compound & space group & method & calculated E$_{gap}$ [eV] \\
\hline
GeBiSe3 & P-31m & evGW0@r²SCAN & 1.1 \\
sodium bismuth sulfide Na$_3$BiS$_4$ & I$\bar{4}$3m & PBEsol+D3(BJ) & 0.6 \\